Simulation summary

crystal & symmetry & case & theory & remark & work function [eV] \\
\hline
Y$_3$Ag$_8$ & - & (001) thin film, parent-cubic {210} orientation, thickness of about 11 Å, with replacement of the outermost silver by gold & r2SCAN & - & 4.10 \\
Pd$_5$Zn(10-10) surface & #189 & t$_{film}$ = 4.1 Å & LDA & - & 4.75 \\
PtB(11-20) surface & #164 & t$_{film}$ = 4.6 Å & PBEsol & doubtful & 5.32 \\
Mn$_3$Co$_4$Ga(100) surface & #139 & t$_{film}$ = 4.0 Å & r2SCAN & - & 4.18 \\